At the DFT-r2SCAN level, CuLaSeSO₈ [P3m1] shows an average electron effective mass of 0.62 m_0. At the DFT-r2SCAN level, NaCsBr₂ [P4/nmm] shows an average electron effective mass of 0.37 m_0. According to DFT-PBEsol, In2Al5As4P3 [R3m] (at 2 GPa) has an average electron effective mass of 0.34 m_0. At the DFT-HSE06 level, CsInCdCl6 [P312] shows an average electron effective mass of 0.61 m_0. At the r2SCAN+D3(BJ) level, Te₂SbAsCl₂ [Cm] shows an average electron effective mass of 0.25 m_0. At the DFT-HSE06 level, B₇As₃Sb₄ [R3] (-3.6% biaxial strain in (0001), no Poisson relaxation) shows an average electron effective mass of 0.32 m_0. At the rVV10 level, C5FeO5 [C2/c] (at 1.5 GPa) shows an average electron effective mass of 4.41 m_0. According to LDA+U, Hf₂Al₂BaO₈ [P-3] has an average electron effective mass of 0.50 m_0. At the mBEEF level, HgCd₃Se₄ [Pmm2] shows an average electron effective mass of 0.07 m_0. According to HSEsol, CH₃I [P2₁/c] has an average electron effective mass of 1.83 m_0. According to BEEF-vdW, SrZrP2O8 [P-3m1] has an average electron effective mass of 0.90 m_0. According to DFT-PBEsol, CaAl₂S₄ (calcium thioaluminate) [I422] (+1.6% uniaxial deformation along [100], cell otherwise fixed) has an average electron effective mass of 0.49 m_0. At the DFT-HSE06 level, Ca5P8 [C2/m] (+1% biaxial strain in the (001) plane) shows an average electron effective mass of 0.48 m_0. According to DFT-r2SCAN, CuC₂N₃ (copper(I) dicyanamide) [Pnma] (+2% biaxial strain in (001), no Poisson relaxation) (remark: doubtful) has an average electron effective mass of 0.57 m_0. At the DFT-PBEsol level, Al₂MgGeN₄ [I-42m] shows an average electron effective mass of 0.34 m_0. According to DFT-PBEsol, Si₂CN₄ [Aea2] (uniaxial strain ε = -1% along [010]) has an average electron effective mass of 1.04 m_0. At the DFT-PBEsol level, B₆As₅Sb [Pm] (-2% equibiaxial strain in (100)) shows an average electron effective mass of 0.30 m_0. According to rVV10, C₄H₁₂F₄O₂S₂Sn₂ [P-1] (under 4.5 GPa) has an average electron effective mass of 1.37 m_0. According to DFT-r2SCAN, Cu3BrI2 [Imm2] has an average electron effective mass of 0.19 m_0. At the DFT-r2SCAN level, InAl6P7 [R3m] (-2% uniaxial strain along [11-20]) shows an average electron effective mass of 0.34 m_0. At the DFT-HSE06 level, MgB₄ (magnesium tetraboride) [Pnma] (+2.4% equibiaxial strain in (100)) shows an average electron effective mass of 0.43 m_0. At the DFT-PBEsol level, LuScLa₂O₆ [Pm] shows an average electron effective mass of 0.64 m_0. At the r2SCAN+rVV10 level, PbO [Cmce] (on the lattice of SnO) shows an average electron effective mass of 0.30 m_0. At the DFT-PBEsol level, CaSi₂O₅ [Cmcm] shows an average electron effective mass of 0.53 m_0. At the GLLB-SC level, MgCdZnSe3 [P63mc] (at 1.5 GPa) shows an average electron effective mass of 0.14 m_0. According to DFT-PBEsol, InYN₂ [C2/m] has an average electron effective mass of 0.17 m_0. At the DFT-PBEsol level, Ca₆SSe₃Te₂ [C2/m] (remark: doubtful) shows an average electron effective mass of 0.36 m_0. At the GLLB-SC level, CdCN2 [R-3m] (-0.8% biaxial strain in the (0001) plane) (remark: doubtful) shows an average electron effective mass of 0.73 m_0. According to TASK, La2Te2S [R-3m] (-1.5% biaxial strain in the (0001) plane) has an average electron effective mass of 0.62 m_0. When BaTiO3 (P4mm) is measured, the electron mass is 6.5 m_e (n-type). According to DFT (LDA), BaTiO₃ (barium metatitanate) [Amm2] (applied [010]–[100] shear of +4.5%) has an average electron effective mass of 0.81 m_0. At the rVV10 level, Ga₃N₂As [R32] shows an average electron effective mass of 0.18 m_0. At the MS-PBEl level, Sn₂TiS₃Se₃ [R3] (remark: doubtful: the gap is so narrow that the bands may be inverted) shows an average electron effective mass of 0.53 m_0.